Calculated properties

## GeF4 (C2/c)
LDA results
calculated band gap: 5.60 eV

## Cu₂SiS₂Te (Imm2), on the lattice of Cu2GeS2Te
evGW@r²SCAN results
calculated band gap: 1.24 eV

## LiTaO₃ (Pnma), at 3 GPa
r²SCAN results
calculated band gap: 3.39 eV
experimental value: LiTaO3 (R3c) at ambient pressure: band gap 4.7 eV

## HfSnS2Se2 (P-3m1)
mTASK results
calculated band gap: 1.71 eV

## FePt₃Ni₂ (P1), P1 order
HSE results
calculated band gap: 0.00 eV

## Zr₂Ta₃Cr (R-3m), +1.2% uniaxial strain along [1-100]
HSE results
calculated band gap: 0.00 eV

## Sn₂VS₃Te₃ (P3m1)
mBEEF results
calculated band gap: 0.00 eV

## In₅AlAs₄Sb₂ (Pmm2), on the lattice of In5AlP4Sb2
HSE results
calculated band gap: 0.80 eV

## SrGa₂ (P6/mmm)
GGA-PBEsol results
calculated band gap: 0.00 eV

## Fe₄As₃PSe₄ (P-1), P-1 order with 40% unlike pairs
HSE results
calculated band gap: 1.20 eV

## LiRuSi2O6 (R3)
vdW-DF2 results
calculated band gap: 0.00 eV

## Cd₃Pb₂Se₅ (Imm2)
mBJ results
calculated band gap: 2.05 eV